Calculations on Mg<sub>2</sub>Pd<sub>2</sub>Zn [Immm, #71] with DFT (PBEsol) yield an energy of formation of -0.54 eV/atom.

Calculations on YSbO4 [Cmmm] with DFT (r2SCAN) yield an energy of formation of -2.60 eV/atom.

Calculations on LuTaN<sub>2</sub>O [Pmc2<sub>1</sub>, #26] with DFT (PBEsol) yield an energy of formation of -1.97 eV/atom.

With DFT (PBEsol), we obtain for Ti<sub>4</sub>SiN<sub>3</sub> [R-3m, #166] an energy of formation of -1.60 eV/atom.